alpha-TeO2 (P41212), interstitial Cl / DD-RSH-CAM / nearest-neighbour distance dNN of Cl (neighbour: O), charge +1 1.64 Å / nearest-neighbour distance dNN of Cl (neighbour: O), charge -1 2.57 Å
monoclinic (P21/c) Hf0.5Zr0.5O2 with Mg on 3.12% of the cation sites and compensating vacancies on 1.56% of the O sites, stress-free, one quasi-random Zr16Hf15MgO63 cell / r2SCAN+rVV10 / density 7.746 g cm⁻³ / effective polar-mode frequency 347 cm^-1
Cd adatom on a free-standing 1H-WS₂ monolayer with a V_S2 column vacancy (top and bottom S of the same column missing), at its final position after adsorption / r2SCAN+rVV10 (remark: this method missed its lab check) / distance of the atom from the monolayer mid-plane 3.84 Å
β-CSi, hydrogen interstitial, defect charge of -1 / r2SCAN / H-Si bond length (4 nearest Si atoms) 1.81 Å / force constant k of the H–Si stretch (4 nearest Si atoms) 0.0 eV/Å² / H-C bond length (6 nearest C atoms) 2.23 Å / force constant k of the H–C stretch (6 nearest C atoms) 3.2 eV/Å²
bare (0001)-oriented cobalt surface, ordered monolayer of the alkyne C14H26 (R-C≡CH → RCC* + ½ H2, R = dodecyl), grafting density 3.81 molecules/nm², 1 per simulation cell / optB88-vdW on rev-vdW-DF2 geometries (remark: not checked against measurements; uncertain by about 0.2 μB) / Δμ_spin of the ferromagnetic slab (coated − uncoated) -1.6 μB per molecule
epsilon-NNi₃, r²SCAN geometry / HSE06 / ⟨vF⟩ 4.47 ×10⁵ m/s
fourth transition state in the aqueous cleavage of the Si-O bond of SiF3-OSiF3 (a cluster model of SiO2) by HF2⁻, 3 further explicit waters, etchant at 1 mol/L, associative path; at this point: Si-F forms and H transfer / ωB97M-V/SMD//B3LYP-D4 / Si-O Wiberg bond order (bond to the leaving group) 0.60 / charge of the central Si in Knizia's intrinsic atomic orbital scheme 2.05 e / IAO charge on the leaving O -1.02 e / Wiberg bond order (WBO) of the forming silicon–fluorine bond 0.07
water attack on a Si(CH₂SiH₃)₂F-CH₂SiH₃ cluster representing SiC or SiCO with Si–C bond rupture in aqueous medium, extra explicit H2O: 3, medium: pure water, mechanism: associative / ωB97M-V/SMD//B3LYP-D4 (remark: this method missed its lab check) / gas-phase electronic contribution to ΔG‡ at 25 °C 156.1 kJ mol⁻¹ / continuum solvation contribution to the Gibbs energy of activation at 25 °C -18.5 kJ mol⁻¹ / ΔZPE term of the free-energy barrier ΔG‡ at 25 °C -3.2 kJ mol⁻¹ / finite-temperature enthalpy correction to the Gibbs free energy barrier (without ZPVE) at 25 °C -1.2 kJ mol⁻¹ / −TΔS‡ at 25 °C 48.3 kJ mol⁻¹
amorphous HfO2 with 6.7 OH per nm², reaction O-H* + Hf(NMe2)4 → O-Hf(NMe2)3* + HNMe2 (Hf(NMe2)4 = tetrakis(dimethylamido)hafnium), 1.19 nm² cell / HSE06-D3(BJ)//r2SCAN+rVV10 (remark: r2SCAN+rVV10 missed its lab check on barriers; a lower path may exist; includes a rearrangement of the surface; one patch of a glass that a learned potential made) / activation energy from the adsorbed state 0.04 eV
N(CH₃)₃ adsorbed on Al/Co-terminated CoAl(110), in-plane cell area 0.91 nm² / rev-vdW-DF2 / WF at 1.1 per nm² 3.80 eV / Bader net charge per adsorbed species (mean) at 1.1/nm² -0.10 e / WF at 2.2 per nm² 3.15 eV / Bader net charge per adsorbed species (mean) at 2.2/nm² -0.06 e
amorphous InGaZnO4 of low density (4.75 g/cm³), O atom (bonded to 1 In and 2 Ga; 3.90 Å from the defect) at interstitial H (charge -1; as H on metal; nearest metals In at 1.7 Å, Zn at 2.8 Å, Ga at 3.6 Å and Ga at 3.8 Å) / r2SCAN (remark: not checked against measurements; a learned potential made the glass; usually not the lowest form at this charge; without the cell's charged background, about 0.2 eV higher per unit of positive charge; with the core hole its sign may differ) / initial-state chemical shift of the O 1s binding energy from its mean in the defect-free film 0.11 eV / defect-induced initial-state shift in the O 1s binding energy of the same atom -0.04 eV
benzaldehyde adsorbed on α-cristobalite SiO2(101) with 2.4 OSiMe3 and 2.4 OH per nm², coverage 0.61 per nm², reacted: C8H9O (with CH3 from the surface, on Si) / ωB97M-V//r2SCAN+rVV10 (remark: not checked against measurements; one of several forms of this termination; other products may be lower) / reaction energy for chemisorption from the gas, with reaction at the surface (negative = exothermic) -2.19 eV
wz-GaN:Ca,Zr with 4.17% Ca and 4.17% Zr as percentages of all cation sites, no applied stress, one quasirandom Ga₄₄Ca₂Zr₂N₄₈ supercell, lowest-energy route found for polarity inversion of 48 f.u., path unconstrained / HSE06 on r2SCAN+rVV10 geometries / calculated electronic band gap (at the transition state) 2.89 eV
amorphous Al2O3 with 7.2 F per nm², C atom (in C2H6In; bonded to 3 H and In; one of 2 alike) of reacted InMe3 (split into C2H6In (on F) and CH3 (on Al)), coverage 0.90 per nm² / r2SCAN on r2SCAN+rVV10 geometries (remark: one small patch, and a learned potential made the glass; the surface is metastable, as it has a lower form; other products may be lower) / ground-state partial charge on C from Bader analysis -0.42 e / Q_Bader of C (final state, incl. core-hole charge) -1.21 e / change in adsorbate Bader electron population from the ground state to the core-hole state (overestimates electron transfer) 0.08
the reaction TiCpCl3* + H* → TiCl3* + CpH* on Al-terminated γ-TiAl(110) / rev-vdW-DF2 (remark: this method puts whole depositions too far uphill) / ΔE_rxn (species adsorbed separately) 0.26 eV
host Zn-O bond close to the interface of an amorphous HfO₂ film on amorphous InGaZn₄O₇, 1.9 Å into the amorphous InGaZn4O7 from interface 2, total charge 0, reaction: Zn-O + H2O → Zn-OH + H-O / r2SCAN+rVV10 (remark: one path at one site in one model; not checked against measurements) / barrier for the forward reaction 0.85 eV / reverse barrier 0.37 eV / reaction energy, ΔE 0.48 eV
unsupported 6-cation-layer ZrO₂ (100) slab cleaved from the centrosymmetric orthorhombic Pbcn phase, indexing cell 5.0 Å × 5.6 Å × 5.2 Å, H₂O uptake of 2 per 29 Å² per side / LDA on r2SCAN+rVV10 geometries (remark: not checked against measurements; the Pbcn crystal isn't quite a minimum) / ΔE vs. bulk m-phase (P21/c) and free H₂O at 0 K 72.8 meV per cation
coincidence interface of Mo(110) with Si-terminated 3C-SiC(111), 6:5 supercell match, relative rotation 19.5°, with the strain (2.3% and 0.2%) applied to SiC / RPBE (remark: the same calculation in r2SCAN missed its lab check; an idealized interface; its electronic or magnetic state is unsure) / interfacial adhesion energy 3.32 J/m² / separation energy of the interface, with interfacial atoms staying on their original sides 3.70 J/m²
one chromium atom on a suspended hexagonal BN single layer with one boron monovacancy, at its final position after adsorption / r2SCAN+rVV10 (remark: this method missed its lab check) / distance of the atom from the monolayer mid-plane 1.11 Å
an isolated pair of neutral Mo and Hg atoms, lowest electronic state found, relative to the separate atoms / scalar-relativistic Hartree-Fock (remark: not checked against measurements) / E_int at R = 0.4 Å 7702.5 eV / E_int at R = 0.45 Å 5370.6 eV / E_int at R = 0.5 Å 3830.4 eV / E_int at R = 0.6 Å 2104.8 eV / E_int at R = 0.7 Å 1229.3 eV / E_int at R = 0.8 Å 731.2 eV
Zn substitutional at the Sn site of freestanding single-layer 1T-SnSe₂ / HSE06 (remark: a carrier spreads over the cell; such sites, shapes and spins missed their lab check) / total spin magnetisation (q = +1) 1 μ_B / d_min(Zn–Se) in charge state +1 2.41 Å / Bader charge of the Zn atom in charge state +1 0.81 e
a-In–Ga–Zn–O with cation ratio In:Ga:Zn = 2:1:2, O atom (bonded to 1 In, 1 Ga and 2 Zn at 1.95 to 2.18 Å), quenched sample no. 2, free of defects / r2SCAN (remark: such values missed their lab check; a learned potential made the glass) / ¹⁷O C_Q -2.74 MHz / asymmetry parameter η of the electric field gradient tensor 0.66
bare AlN(101̄0) following chlorine adsorption, 2.2 × 10¹⁴ cm⁻² Cl added, reaction 1/2 Cl2(g) → Cl(surface), surface area of 0.93 nm² per cell / HSE06//r2SCAN+rVV10 (remark: not checked against measurements) / average ΔE of reaction over the coverage range from zero to the present coverage -1.63 eV
reaction RhO(hfac)* → Rh(hfac)* + O* on Rh(211), hfac: hexafluoroacetylacetonate / harmonic transition-state theory on optB88-vdW//rev-vdW-DF2 (remark: the same calculation in rev-vdW-DF2 missed its lab check on barriers; the barrier may be far too high, as the path may not begin at the reactant's lowest pose; no saddle was found on the path) / log10(kf/s⁻¹) at 200 °C 6.9 / log10(kf/s⁻¹) at 300 °C 8.2 / log10(kf/s⁻¹) at 400 °C 9.1 / 300 °C reverse rate constant per site at unit coverages, log10(k/s⁻¹) 7.7
bond scission of adsorbed CHCHCC that gives C₂H₂* and C2* on the Si-terminated (111) surface of CoSi₂ / r2SCAN+rVV10//rev-vdW-DF2 (remark: not checked against measurements) / ΔE_rxn (species adsorbed separately) 0.02 eV
bare Cu(111), H2 adsorbed on a full inhibitor layer of 2,2,6,6-tetramethyl-3,5-heptanedione (enol) (bound by Hthd → C11H19O2* + ½ H2; 1.3 per nm²), 1.48 nm² cell / rev-vdW-DF2//r2SCAN+rVV10 (remark: r2SCAN+rVV10 missed its lab check on layers' densities and losses) / adsorption energy for molecular (undissociated) adsorption, negative if favourable 0.04 eV
thiophene adsorbed on diamond(100)-(2×1), with one H on each dimer atom, associative (non-dissociative) adsorption at 0.99 nm⁻² / r2SCAN+rVV10 / Bader charge on the adsorbate (net, positive for electron loss) 0.01 e / ΔE_vac on adsorption -0.02 eV
Mo (110), bare, full inhibitor layer of imidazole (bound by imidazole → C3H3N2* + ½ H2), 1.54 nm² supercell, coverage of 5.9 molecules/nm² / r2SCAN+rVV10 / workfunction 1.49 eV
solid Zr(C9H20N3)2Cl2 (C9H20N3 has SMILES CCN=C([N-]C(C)(C)C)N(C)C), P21/c molecular crystal, primitive cell of 4 formula units, disorder represented by an ordered model / rev-vdW-DF2 / d_avg(Zr–Cl) 2.468 Å / d_avg(Zr–N) 2.219 Å / shortest intermolecular hydrogen–hydrogen contact distance 2.07 Å / shortest intermolecular carbon–carbon contact distance 3.34 Å / intermolecular d_min(C···H) 2.79 Å
wz-ZnO:Na,In with 4.17% Na and 4.17% In as percentages of all cation sites, zero stress, one Zn₄₄Na₂In₂O₄₈ special quasirandom structure (SQS) / r2SCAN (remark: not checked against measurements) / static relative permittivity εr normal to c at constant strain 8.86 / static k value along c at fixed strain 9.91
amorphous Si₃N₄ with 4.3 NH₂ and 4.3 NH per 100 Å² of surface, ZrCl4 adsorbed, 1.16 nm² slab cell, gas phase at 10 Pa / transition-state theory on r2SCAN+rVV10 (remark: not checked against measurements; one patch of a glass that a learned potential made; the slab has a lower form) / log10 of the equilibrium fractional coverage by the intact molecule at 250 °C, ignoring reactions 0.0
β-Ga₂O₃, sodium substituting for gallium, defect with net charge -2 on a six-coordinate (octahedral) Ga site / HSE06 / nearest-neighbor Na–O distance 2.13 Å / radial force constant of the shortest Na–O pair 4.3 eV/Å² / distance from Na to each of its 2nd to 3rd closest O neighbors 2.20 Å / Na–O stretching force constant for the 2nd to 3rd nearest O atoms 3.0 eV/Å² / separation between sodium and its 4th closest neighboring oxygen atom 2.23 Å / bond-stretching force constant k between Na and its 4th closest O atom 2.4 eV/Å²